CuCrO2 (Cmcm), at 3 GPa by AM05+U → net magnetic moment μ 0.00 Bohr magnetons per atom
TaMoCo6 (P-6m2), on the lattice of TaMoRh6 by LDA (VWN) → net magnetic moment μ 0.35 Bohr magnetons per atom
ScNiAs (F-43m, cubic), at the lattice parameters of ScPdAs by DFT (r2SCAN) → net magnetic moment μ 0.00 Bohr magnetons per atom
VSe (P63/mmc, hexagonal), [0001] axis strained uniaxially by -1% by hybrid DFT (HSE06) (remark: not the ground state) → net magnetic moment μ 1.50 Bohr magnetons per atom